DFT results

[PBE] GaP, (001) in-plane biaxial strain of -1%: calculated VBM–CBM gap = 1.54 eV [observed: unstrained GaP (zincblende, F-43m): band gap = 2.25 eV (300 K)]
[PBE+D3(BJ)] Bi2Sb2Se3Te3 [R3m], +1% uniaxial strain along [1-100]: average volume per atom = 29.9 Å^3/atom
[PBE] PrO₂ [Fm3̄m]: density of states within about 0.2 eV of the Fermi energy = 1.845 states/eV per atom, average v_F = 1.768 10⁵ m/s
[TPSS] GaPtMn₂ [Pmmm], uniaxial strain ∥ [010]: +2%: calculated VBM–CBM gap = 0.00 eV